C15 EuIr2 / r2SCAN / L* value 87 / a* coordinate in CIELAB color space -2 / b* 5 / CIELAB chroma 6
tetragonal Ga2SnBi2 (P4/mbm, no. 127) / r2SCAN+rVV10 / L* value 92 / a* coordinate in CIELAB color space 0.00 / b* 1 / CIELAB chroma 1
hexagonal Mn3Fe3Ge2 (P-6m2, no. 187) / r2SCAN / L* value 78 / a* coordinate in CIELAB color space 0.00 / b* 5 / CIELAB chroma 5
ZrAsSe (P4/nmm) / r2SCAN / L* value 70 / a* coordinate in CIELAB color space 1 / b* -3 / CIELAB chroma 4